Within PBEsol, CaCuP (calcium copper phosphide) (#194) is found to have an electronic DOS in a window of about ±0.4 eV centered on the Fermi energy of 0.215 states/eV per atom.
zinc-blende MnN (F-43m) was studied in PBEsol, where its electronic DOS in a window of about ±0.4 eV centered on the Fermi energy equals 0.929 states/eV per atom.
Mo replacing Nb in Ti-Nb-Co compound TiNbCo₄ (#216) (1 of 4 replaced) was studied in PBE, where its electronic DOS in a window of about ±0.4 eV centered on the Fermi energy equals 1.561 states/eV per atom, its spin polarisation of the electronic states near the Fermi level equals -10.11 % and its maximum spin magnetic moment on a single atom equals 0.434 Bohr magnetons.
Within r2SCAN, neutral interstitial H in rocksalt hafnium carbide (#225) (32 atoms/cell) is found to have an electronic DOS in a window of about ±0.4 eV centered on the Fermi energy of 0.122 states/eV per atom.
La replacing Y in YB₂C₂ (#127) (1 of 8 replaced) was studied in rev-vdW-DF2, where its electronic DOS in a window of about ±0.4 eV centered on the Fermi energy equals 0.176 states/eV per atom.
Within PBE, a 2D slab of Hf₃VSe₈ (hafnium vanadium selenide) (remark: doubtful) is found to have an electronic DOS in a window of about ±0.4 eV centered on the Fermi energy of 0.433 states/eV per atom.
Within revPBE+SOC, HfTiN2 (P4/nmm) is found to have an electronic DOS in a window of about ±0.4 eV centered on the Fermi energy of 0.378 states/eV per atom.
Within PBE, Pt₃PdSi₄ (platinum palladium silicide) (#6) is found to have an electronic DOS in a window of about ±0.4 eV centered on the Fermi energy of 0.257 states/eV per atom.
Ru (Fm-3m) was studied in revPBE, where its electronic DOS in a window of about ±0.4 eV centered on the Fermi energy equals 1.082 states/eV per atom.
Cu₄SeSO₁₀ (#8) was studied in PBE (remark: doubtful), where its electronic DOS in a window of about ±0.4 eV centered on the Fermi energy equals 0.354 states/eV per atom.
Within PBEsol, Pb substituting for Pt in fluorite-type PtGa2 (Fm-3m) (1 in 8) is found to have an electronic DOS in a window of about ±0.4 eV centered on the Fermi energy of 0.371 states/eV per atom.
Within PBE, TaCo2 (R-3m) (under +1% of biaxial strain in the (111) plane) is found to have an electronic DOS in a window of about ±0.4 eV centered on the Fermi energy of 1.416 states/eV per atom, a spin polarisation of the electronic states near the Fermi level of -7.25 % and a maximum spin magnetic moment on a single atom of 0.210 Bohr magnetons.
Hf₂CN (#166) was studied in r2SCAN, where its electronic DOS in a window of about ±0.4 eV centered on the Fermi energy equals 0.219 states/eV per atom.
Within r²SCAN+rVV10, the Cu-Al compound Cu₁₅Al₄ (#123) is found to have an electronic DOS in a window of about ±0.4 eV centered on the Fermi energy of 0.300 states/eV per atom.
LaRhSn (P-62m) was studied in PBEsol, where its electronic DOS in a window of about ±0.4 eV centered on the Fermi energy equals 0.604 states/eV per atom.
Ge substituting for Sn in V6SnSb (Pm-3) (1 in 4) was studied in PBE (remark: doubtful), where its electronic DOS in a window of about ±0.4 eV centered on the Fermi energy equals 0.983 states/eV per atom.